When GaP (F-43m) at ambient pressure is measured, the electronic permittivity is 9.1 (optical dielectric constant) and the refractive index is 3.31 (visible). Calculations on wurtzite GaP (at 1.5 GPa) with r²SCAN yield a lowest optical phonon at the zone centre (negative if imaginary) of 80.36 cm⁻¹, a mean electronic relative permittivity of 9.125 and a long-wavelength refractive index (mean over directions) of 3.021.
With HSE06, we obtain for BaLaCuSe3 (Cmcm) a lowest optical phonon at the zone centre (negative if imaginary) of 43.70 cm⁻¹.
Calculations on SrCu2SiS4 (I-42m) (+3.6% biaxial strain in the (001) plane, other dimensions held) with SevenNet-0 (machine-learned potential) yield a lowest optical phonon at the zone centre (negative if imaginary) of -46.11 cm⁻¹.
Calculations on BaSnO3 (R-3c, #167) with GGA-PBEsol yield a lowest optical phonon at the zone centre (negative if imaginary) of -42.90 cm⁻¹.
With HSE06, we obtain for KTaO3 (Pm-3m) a lowest optical phonon at the zone centre (negative if imaginary) of -25.67 cm⁻¹.
With r²SCAN, we obtain for W2TiSi2C5 (R3m, #160) (+1% strain applied along the [0001] axis) a lowest optical phonon at the zone centre (negative if imaginary) of 50.98 cm⁻¹.
With SevenNet-0 (machine-learned potential), we obtain for In2CuO4 (P4/ncc, #130) (remark: not the ground state) a lowest optical phonon at the zone centre (negative if imaginary) of 72.82 cm⁻¹.
Calculations on LaCu2BiO2Se2 (P4mm, #99) with r²SCAN yield a lowest optical phonon at the zone centre (negative if imaginary) of 43.39 cm⁻¹.
With r²SCAN, we obtain for Ga2Se2Te (I41md, #109) (-3% strain applied along the [001] axis) a lowest optical phonon at the zone centre (negative if imaginary) of 45.85 cm⁻¹, a mean lattice thermal conductivity at 300 K of 3.299 W/(m K), a lattice thermal conductivity across the c axis at 300 K of 3.450 W/(m K), a lattice thermal conductivity along the c axis at 300 K of 2.996 W/(m K) and a mean lattice thermal conductivity at 300 K with a single isotope of each element of 3.351 W/(m K).
Calculations on Rh2Co3Ni (C2/m) (+1% uniaxial strain along [001]) with GGA-PBEsol yield a lowest optical phonon at the zone centre (negative if imaginary) of 130.6 cm⁻¹.
With r²SCAN, we obtain for Nb2Cr3Mo (R-3m, #166) (biaxial ε_∥ = -0.5%, (0001) plane) a lowest optical phonon at the zone centre (negative if imaginary) of 159.3 cm⁻¹.
Calculations on CaMg2Cd2 (I4/mmm, #139) with HSE06 yield a lowest optical phonon at the zone centre (negative if imaginary) of 70.81 cm⁻¹.
Calculations on Mg3HgTe4 (P-43m) (at 2 GPa) with r²SCAN yield a lowest optical phonon at the zone centre (negative if imaginary) of 27.14 cm⁻¹.
With PET-MAD-S 1.6+D3(BJ) (machine-learned potential), we obtain for PdPbF6 (R-3, #148) (biaxial ε_∥ = +2%, (0001) plane) a lowest optical phonon at the zone centre (negative if imaginary) of 84.29 cm⁻¹.
With r2SCAN+D3(BJ), we obtain for BaB2GeO6 (R-3, #148) (+1.5% strain applied along the [0001] axis) a lowest optical phonon at the zone centre (negative if imaginary) of 104.5 cm⁻¹, a mean electronic relative permittivity of 3.093, a long-wavelength refractive index (mean over directions) of 1.759 and a birefringence (extraordinary less ordinary index) of -0.084.
With r²SCAN, we obtain for Hf2N2Se (P-3m1, #164) a lowest optical phonon at the zone centre (negative if imaginary) of 113.9 cm⁻¹, a mean electronic relative permittivity of 8.659, a long-wavelength refractive index (mean over directions) of 2.943 and a birefringence (extraordinary less ordinary index) of 0.109.
Calculations on YPO2F2 (P-4m2, #115) with GGA-PBEsol yield a lowest optical phonon at the zone centre (negative if imaginary) of -550.0 cm⁻¹, a reflectance at 589 nm of 36.12 %, a refractive index at 589 nm of 3.807, an extinction coefficient at 589 nm of 0.856, a refractive index at 193 nm of 2.334 and an extinction coefficient at 193 nm of 0.956.
Calculations on K2CaGeO4 (I-4) with r²SCAN yield a lowest optical phonon at the zone centre (negative if imaginary) of 65.45 cm⁻¹, a mean electronic relative permittivity of 2.688, a long-wavelength refractive index (mean over directions) of 1.640 and a birefringence (extraordinary less ordinary index) of -0.020.
With GGA-PBEsol, we obtain for ScTiNO2 (I212121, #24) a lowest optical phonon at the zone centre (negative if imaginary) of -70.53 cm⁻¹, a mean electronic relative permittivity of 8.437 and a long-wavelength refractive index (mean over directions) of 2.905.
Calculations on Mn2Fe2Ni (I4mm, #107) with GGA-PBEsol (remark: doubtful) yield a lowest optical phonon at the zone centre (negative if imaginary) of 121.8 cm⁻¹.
With GGA-PBEsol, we obtain for Cs3AuO (Pm-3m, #221) a lowest optical phonon at the zone centre (negative if imaginary) of -46.32 cm⁻¹.
Calculations on Y3GaO6 (Cmc21) (at 8 GPa) with GGA-PBEsol yield a lowest optical phonon at the zone centre (negative if imaginary) of 93.58 cm⁻¹.
Calculations on hexagonal GeSb4Te7 (P-3m1, #164) (+2.4% [1-100] uniaxial strain, lateral dimensions fixed) with r2SCAN+rVV10 yield a lowest optical phonon at the zone centre (negative if imaginary) of -38.79 cm⁻¹.
Calculations on ReAlB4 (P6/mmm) with HSE06 yield a lowest optical phonon at the zone centre (negative if imaginary) of -56.78 cm⁻¹.
Calculations on SrRh2Zn (R-3m, #166) with SevenNet-l3i5 (machine-learned potential) yield a lowest optical phonon at the zone centre (negative if imaginary) of 30.32 cm⁻¹.
Calculations on ScZn3GaSe6 (R3m) with MACE-MPA-0 (machine-learned potential) yield a lowest optical phonon at the zone centre (negative if imaginary) of 15.50 cm⁻¹.
With r²SCAN, we obtain for Ti2V3C4 (C2/m, #12) (at 12 GPa) a lowest optical phonon at the zone centre (negative if imaginary) of 236.0 cm⁻¹.
With GGA-PBEsol, we obtain for Zr4C2SbS (P-6m2, #187) a lowest optical phonon at the zone centre (negative if imaginary) of 91.41 cm⁻¹, a resistivity from phonons at 300 K (in the basal plane) of 17.79 μΩ cm, an electron-phonon coupling constant λ of 0.332 and an electrons' mean free path at 300 K of 9.672 nm.
With GGA-PBEsol, we obtain for KRuO3 (P21/m, #11) (remark: doubtful) a lowest optical phonon at the zone centre (negative if imaginary) of 64.86 cm⁻¹.
With r²SCAN, we obtain for Mg2ScTaO6 (R3, #146) (biaxial ε_∥ = -0.75%, (0001) plane) a lowest optical phonon at the zone centre (negative if imaginary) of 197.8 cm⁻¹, a mean electronic relative permittivity of 3.998, a long-wavelength refractive index (mean over directions) of 2.000 and a birefringence (extraordinary less ordinary index) of -0.022.
Calculations on InGaSTe (P-3m1, #164) (biaxial ε_∥ = -1.5%, (0001) plane) with BEEF-vdW yield a lowest optical phonon at the zone centre (negative if imaginary) of 18.86 cm⁻¹.
With r²SCAN, we obtain for LaCu2BiO2S2 (P4mm, #99) (in the LaCu2BiO2Se2 lattice) a lowest optical phonon at the zone centre (negative if imaginary) of -46.94 cm⁻¹.